Computed values

According to MACE-MPA-0 (machine-learned potential), Ta substituting for Co in hcp Co [P63/mmc] (1 in 36) has an energy of substitution of -0.04 eV.
At the r2SCAN+D3(BJ) level, an antimony-on-cadmium substitution (SbCd) (site 3 of 3) in MgCd<sub>6</sub>Te<sub>7</sub> [Cm] (1-in-12 replacement) shows a total spin moment per cell of 1 Bohr magnetons and a largest atomic spin magnetic moment of 0.421 Bohr magnetons.
At the r2SCAN meta-GGA level, the (100) surface of Ta8Mo [I4/mmm] (14.7 Å film) shows a work function φ of 3.77 eV.
At the r2SCAN meta-GGA level, Ge<sub>5</sub>Si [P-62m] shows a computed E<sub>g</sub>^dir of 0.318 eV.
At the MACE-MPA-0 (machine-learned potential) level, Y<sub>5</sub>SiTe<sub>5</sub> [C2/m] shows a ΔE<sub>f</sub> of -1.36 eV/atom.
At the r2SCAN meta-GGA level, the (10-10) surface of Hf2AlC MAX phase [P63/mmc] (8.4 Å film) shows a work function φ of 3.92 eV.
At the HISS level, an aluminum-on-germanium substitution (AlGe) in a sheet of GeS (1-in-16 replacement) (remark: doubtful) shows an ionisation energy of 5.32 eV.
According to PBEsol+DMFT, a two-dimensional (2D) nanosheet of CuF<sub>3</sub> [C2/m] (1-layer slab) has a computed bandgap energy of 4.53 eV.
According to HSE06 hybrid DFT, Cs substituting for K in RbKMg2H6 [P4/mmm] (1 in 4) has a computed largest gap near E<sub>F</sub> of 3.283 eV and a computed energy gap between occupied and unoccupied states of 3.283 eV.
At the SevenNet-0 (machine-learned potential) level, Pt<sub>7</sub>Ni<sub>4</sub> [P-1] shows a ΔE<sub>f</sub> of -0.06 eV/atom.
At the r2SCAN meta-GGA level, a (100)-oriented surface of Ti<sub>2</sub>TaAl<sub>9</sub> [C2/m] (20.5 Å thick) shows a work function φ of 4.29 eV.
At the DFT (PBEsol) level, CoPt<sub>2</sub>Ni [Pmm2] shows a lowest ω<sub>opt</sub>(Γ) (< 0 if imaginary) of 101.2 cm^-1.
According to r2SCAN meta-GGA, the neutral oxygen interstitial (O<sub>i</sub>) in Ti<sub>2</sub>In [P6<sub>3</sub>/mmc] (supercell size: 36 atoms, reference: pure elements) (remark: doubtful: the cell, or its vacuum, may be too small for this result) has a ΔE<sub>f</sub> of -4.50 eV.
At the PET-MAD-S 1.6 (machine-learned potential) level, Li<sub>2</sub>RaGeTe<sub>3</sub>Se [Cm] shows a bulk modulus B<sub>0</sub> of 26 GPa.
According to r2SCAN meta-GGA, a neutral vacant yttrium site (VY) in YZnSbO [P4/nmm] (32-atom host supercell) has a mean outward relaxation of the nearest neighbours around the defect of 0.221 Å and a maximum displacement of a host atom from its unrelaxed position of 0.221 Å.
At the N12 level, a gallium-on-aluminum substitution (GaAl) (13-fold site) in phi-Mn<sub>3</sub>Al<sub>10</sub> (1-in-20 replacement) (remark: doubtful: it includes the strain energy of another functional's geometry) shows an energy of substitution of 0.17 eV.